CoNiO2 (R-3m) by MACE-MPA-0 (machine-learned potential) → volume 10.5 Å³/atom
Al2Ta (P6222), at 4 gigapascals by AM05 → volume 16.0 Å³/atom